Simulation summary

Crystal & Space group & Functional & Remark & Incompressibility [GPa] \\
\hline
LaS3Sc2 & P-3m1, no. 164 & PET-OMat-S (machine-learned potential) & - & 89 \\
Cd2Hg2Se3Te & P3m1, no. 156 & PBEsol & - & 48 \\
ZrPt6Si4 & P-6m2 & PBEsol & - & 224 \\
CaSrSi & F-43m & PET-MAD-S 1.6+D3(BJ) (machine-learned potential) & - & 37 \\
CuInTi2 & P4/mmm, no. 123 & SevenNet-l3i5 (machine-learned potential) & - & 108 \\
SrCuH3 & Cmc21 & PBEsol & - & 47 \\
ordered ZrAl0.5In0.5 & Pmmm, no. 47 & PET-OMAD-S (machine-learned potential) & - & 101 \\
As5Ga8PSb2 & R3m, no. 160 & PBEsol & - & 64 \\
Ra3Se4Sr & Cmmm, no. 65 & PBEsol & - & 39 \\
ClLa2N & R-3m, no. 166 & HSE06 & - & 72 \\
Gd3SeTe2 & P-3m1, no. 164 & PET-OMat-S (machine-learned potential) & not the ground state & 58 \\
Pd5V2Zn & I4/mmm, no. 139 & PBEsol & - & 190 \\
Cd2LaY & Fm-3m, no. 225 & PET-OMat-S (machine-learned potential) & - & 45 \\
Ca2PI & R-3m & PBEsol & - & 37 \\
TaGeSe2 & P-6m2 & HISS & - & 74 \\
CuZnInSe3 & Cm & PET-OMat-S+D3(BJ) (machine-learned potential) & - & 60 \\